Simulation summary

| Compound | Symmetry | System | Method | Result | measured |
|---|---|---|---|---|---|
| hafnium zirconium niobium oxide Hf₂ZrNbO₈ | R3m, no. 160 | - | DFT-PBEsol | theoretical density 8.809 g/cm^3; ⟨d_NN⟩ 2.162 Å; unit-cell parameter a 3.544 Å; c-axis length 34.80 Å; average Nb-site bond length (8 nearest neighbors) 2.152 Å | - |
| rock-salt LaAs | - | under uniaxial strain of +1% in the [110] direction | DFT-PBEsol | theoretical density 6.201 g/cm^3; ⟨d_NN⟩ 3.053 Å; shortest center-to-vertex distance in the As coordination polyhedron 3.053 Å; maximum first-shell bond length around arsenic 3.062 Å; mean strain normal to the load axis -0.294 % | - |
| tungsten oxide WO₃ | Cmcm, no. 63 | - | PBE+D3(BJ) | theoretical density 5.907 g/cm^3; ⟨d_NN⟩ 1.802 Å; unit-cell parameter a 3.775 Å; length of lattice vector b 9.694 Å; c-axis length 7.124 Å; average W-site bond length (4 nearest neighbors) 1.849 Å | WO3 (P21/c): density = 7.16 g/cm³ |
| TlCsHBr | P4mm, no. 99 | - | DFT-PBE | theoretical density 4.458 g/cm^3; ⟨d_NN⟩ 2.780 Å; unit-cell parameter a 4.735 Å; c-axis length 6.948 Å; mean first-shell distance at the H site 2.173 Å | - |
| zinc-blende SiGe | F-43m | - | DFT-PBEsol | theoretical density 3.898 g/cm^3; ⟨d_NN⟩ 2.406 Å | - |
| Cs₆OBr₄ | R3̄c, no. 167 | - | DFT-PBE | theoretical density 3.748 g/cm^3; ⟨d_NN⟩ 3.206 Å; unit-cell parameter a 14.04 Å; c-axis length 17.66 Å; mean first-shell distance at the Br site 3.808 Å | - |
| TaWC2 | Fd-3m | - | DFT-PBE | theoretical density 14.87 g/cm^3; ⟨d_NN⟩ 2.209 Å; unit-cell parameter a 8.857 Å | - |
| intermetallic HfTa₂W₂Cr | C2/m, no. 12 | - | DFT-PBEsol | theoretical density 15.82 g/cm^3; ⟨d_NN⟩ 2.698 Å; unit-cell parameter a 8.756 Å; length of lattice vector b 5.252 Å; c-axis length 5.161 Å; ∠(a, c) of the conventional cell 121.9 deg | - |
| ordered Hg₀.₂Cd₀.₈S | R3m, no. 160 | - | DFT-PBEsol | theoretical density 5.393 g/cm^3; ⟨d_NN⟩ 2.529 Å; unit-cell parameter a 4.136 Å; c-axis length 50.53 Å; average Cd-site bond length (4 nearest neighbors) 2.528 Å | Hg0.2Cd0.8S (phase not stated): density = 5.492 g/cm³ (orthorhombic, X-ray density from lattice parameters) |
| Ge2BiSb3S8 | Cm | - | rev-vdW-DF2 | theoretical density 4.976 g/cm^3; ⟨d_NN⟩ 2.510 Å; unit-cell parameter a 30.24 Å; length of lattice vector b 3.512 Å; c-axis length 6.133 Å; ∠(a, c) of the conventional cell 90.11 deg | - |
| Ce3SnO8 | P4/mmm | - | DFT-PBE | theoretical density 7.035 g/cm^3; ⟨d_NN⟩ 2.324 Å; unit-cell parameter a 3.815 Å; c-axis length 10.82 Å; average Sn-site bond length (8 nearest neighbors) 2.290 Å | - |
| niobium tungsten sulfide NbWS₄ | P6̄m2, no. 187 | - | PBE+D3(BJ) | theoretical density 6.228 g/cm^3; ⟨d_NN⟩ 2.435 Å; unit-cell parameter a 3.224 Å; c-axis length 11.99 Å; average Nb-site bond length (6 nearest neighbors) 2.449 Å | - |